{"compound": "c-boron nitride", "system": "Au(B)", "method": "HSE06", "distance from the Au atom to its nearest neighbour, N (charge +1) [Å]": 1.92, "displacement of the Au atom from the lattice site (charge +1) [Å]": 0.01, "distance from the Au atom to its nearest neighbour, N (charge 0) [Å]": 1.92, "displacement of the Au atom from the lattice site (charge 0) [Å]": 0.09, "distance from the Au atom to its nearest neighbour, N (charge -1) [Å]": 1.94, "displacement of the Au atom from the lattice site (charge -1) [Å]": 0.04}
{"compound": "clean Ge(001)-2×1", "system": "band of the antisymmetric As-H stretch of AsH2 bonded to Ge (one mode per cell) at the reacting site after the step AsH3(g) → AsH2* + H* (at the two atoms of one dimer (bare Ge and bare Ge)), 2.6 nm² cell", "method": "PBEsol", "remark": "not checked against measurements; the product may have lower forms", "infrared intensity (per cell, field normal to the surface) [km/mol]": 3.5}